Simulation summary

According to r²SCAN+rVV10, WTaSe$_3$Te in #156 has a near-Fermi-level density of states (DOS, window half-width ≈ 0.2 eV) of 0.489 states/eV per atom. At the rSCAN level, C15 Pt$_2$Na (at 2.5 GPa) shows a near-Fermi-level density of states (DOS, window half-width ≈ 0.2 eV) of 0.366 states/eV per atom. Measurements on Fe0.5Ni0.5 (alloy, Fm-3m) find an ordered moment of 2.6 μB (for Fe, neutron diffraction and magnetometry). At the DFT-PBE level, FeNi in #166 shows a near-Fermi-level density of states (DOS, window half-width ≈ 0.2 eV) of 0.905 states/eV per atom, a ⟨v$_F$⟩ of 3.491 10⁵ m/s, a spin polarization around the Fermi energy of -60.99 % and a maximum site-projected spin moment of 2.528 μ_B. At the DFT (LDA) level, InBNAs in P3m1 shows a near-Fermi-level density of states (DOS, window half-width ≈ 0.2 eV) of 0.393 states/eV per atom. According to DFT-PBEsol, RuPdZnPb in P4mm (-0.8% biaxial strain in the (001) plane) has a near-Fermi-level density of states (DOS, window half-width ≈ 0.2 eV) of 0.441 states/eV per atom, a ⟨v$_F$⟩ of 4.724 10⁵ m/s, a strain energy of 1.319 meV per atom and an average in-plane stress (tensile positive) of -1.681 GPa. At the DFT (LDA) level, WK$_2$F$_4$Cl$_2$ in #123 shows a near-Fermi-level density of states (DOS, window half-width ≈ 0.2 eV) of 0.897 states/eV per atom. At the RPBE level, W$_5$Ti$_2$ in #69 (+2% uniaxial strain along [100], other dimensions held) shows a near-Fermi-level density of states (DOS, window half-width ≈ 0.2 eV) of 0.850 states/eV per atom. At the DFT (r2SCAN) level, TiVCSn in #25 (at 10 GPa) shows a near-Fermi-level density of states (DOS, window half-width ≈ 0.2 eV) of 0.698 states/eV per atom. At the DFT-PBEsol level, MoWSi$_4$ in #12 (remark: doubtful: the average over energy may be far from the value at the Fermi level itself, and can even change the other way) shows a near-Fermi-level density of states (DOS, window half-width ≈ 0.2 eV) of 0.086 states/eV per atom. At the DFT-PBE level, Hf$_2$Ge in #140 (+3% biaxial strain in the (100) plane, other dimensions held) shows a near-Fermi-level density of states (DOS, window half-width ≈ 0.2 eV) of 0.430 states/eV per atom, a strain energy of 32.71 meV per atom and an average in-plane stress (tensile positive) of 8.244 GPa. At the DFT-PBE level, Nb$_3$TaN$_4$ in #25 (-3% biaxial strain in the (001) plane) shows a near-Fermi-level density of states (DOS, window half-width ≈ 0.2 eV) of 0.195 states/eV per atom and an average in-plane stress (tensile positive) of -21.95 GPa. At the DFT (LDA) level, NiPtCu$_6$ in #123 shows a near-Fermi-level density of states (DOS, window half-width ≈ 0.2 eV) of 0.488 states/eV per atom. According to WC, Ni$_2$PtFe$_4$ in #166 has a near-Fermi-level density of states (DOS, window half-width ≈ 0.2 eV) of 1.102 states/eV per atom, a spin polarization around the Fermi energy of -71.46 % and a maximum site-projected spin moment of 2.795 μ_B. According to DFT (r2SCAN), AlZr$_5$SiC$_3$ in #160 has a near-Fermi-level density of states (DOS, window half-width ≈ 0.2 eV) of 0.319 states/eV per atom. At the DFT-PBEsol level, HfTiCN in #160 shows a near-Fermi-level density of states (DOS, window half-width ≈ 0.2 eV) of 0.297 states/eV per atom, a ⟨v$_F$⟩ of 6.659 10⁵ m/s, a ħω_p (directional average) of 6.163 eV, a bare in-plane plasma frequency ω$_p$,ab of 6.136 eV, a Drude plasma frequency for light polarized along c of 6.216 eV and a direction-averaged ρλ of 9.516 10⁻¹⁶ Ω m². At the DFT-PBEsol level, Mn$_2$PBr in #160 (remark: doubtful) shows a near-Fermi-level density of states (DOS, window half-width ≈ 0.2 eV) of 0.498 states/eV per atom and a spin polarization around the Fermi energy of -27.92 %.